Computed values

Formula & Space group & Method & Result \\
\hline
chromium iron arsenide CrFeAs$_{4}$ & P2/m & DFT-r2SCAN & nearest-neighbour bond length d(Fe–As) 2.39 angstrom; nearest-neighbour bond length d(Cr–As) 2.49 angstrom \\
Ra2NiCl6 & Fm-3m & r2SCAN+U+rVV10 & nearest-neighbour bond length d(Ni–Cl) 2.38 angstrom; nearest-neighbour bond length d(Ra–Cl) 3.42 angstrom \\
rubidium barium manganese chloride RbBa$_{2}$MnCl$_{8}$ & P$\bar{1}$ & r2SCAN+U+rVV10 & nearest-neighbour bond length d(Mn–Cl) 2.29 angstrom; nearest-neighbour bond length d(Ba–Cl) 2.98 angstrom; nearest-neighbour bond length d(Rb–Cl) 3.33 angstrom \\
intermetallic Cu$_{2}$CoGa & P4/mmm & DFT-r2SCAN & nearest-neighbour bond length d(Co–Ga) 2.54 angstrom; smallest copper–copper separation d$_{min}$ 2.54 angstrom \\
intermetallic RuPtZnAl & F$\bar{4}$3m & DFT-r2SCAN & nearest-neighbour bond length d(Pt–Al) 2.60 angstrom; nearest-neighbour bond length d(Ru–Zn) 2.60 angstrom \\
potassium bismuth chloride KBiCl$_{4}$ & C2/c & r2SCAN+rVV10 & nearest-neighbour bond length d(Bi–Cl) 2.61 angstrom; nearest-neighbour bond length d(K–Cl) 3.09 angstrom \\
strontium gadolinium copper selenide SrGdCuSe$_{3}$ & Pnma & r2SCAN+rVV10 & nearest-neighbour bond length d(Cu–Se) 2.44 angstrom; nearest-neighbour bond length d(Gd–Se) 2.86 angstrom; nearest-neighbour bond length d(Sr–Se) 3.11 angstrom \\
intermetallic Y$_{6}$CoGa$_{2}$ & P$\bar{6}$2m & DFT-r2SCAN & nearest-neighbour bond length d(Y–Co) 2.78 angstrom; nearest-neighbour bond length d(Y–Ga) 3.17 angstrom \\